Within r2SCAN+rVV10, the reaction Al(CH3COO)* + F* + CH3COOH(g) → Al(CH3COO)2* + HF(g) at the added Al atom (originally bonded to 5 F) on defective α-AlF3(01-12) surface with one AlF3 added as an ad-unit (simulation cell with a 1.92 nm² cross-section parallel to the surface) (remark: not checked against measurements; a state may be metastable) is found to have a ΔE_rxn for the ligand-uptake step of -0.92 eV.
Within ωB97M-V//r2SCAN+rVV10, the reaction Ga* + F* + C2H6(g) → Ga(C2H5)* + HF(g) at a top Ga atom (originally bonded to 6 F) on GaF3 (01-12) facet at its site of sixfold coordination (simulation cell with a 2.01 nm² cross-section parallel to the surface) (remark: not checked against measurements; a state may be metastable) is found to have a ΔE_rxn for the ligand-uptake step of 0.70 eV.
The reaction Zr(OiPr)2* + F* + iPrOH(g) → Zr(OiPr)3* + HF(g) at a top Zr atom (originally bonded to 6 F; already out on the surface, 6.4 Å from its lattice site) on fluorinated monoclinic ZrO2(-111) surface at a F coverage of 18.0 nm⁻² (reconstructed surface, 1.33 nm² cell) was studied in rev-vdW-DF2//r2SCAN+rVV10 (remark: not checked against measurements; includes a rearrangement of the surface; the surface has many rebuilt forms, and lower ones may exist; the surface is metastable, as it has a lower form), where its ΔE_rxn for the ligand-uptake step equals 0.05 eV.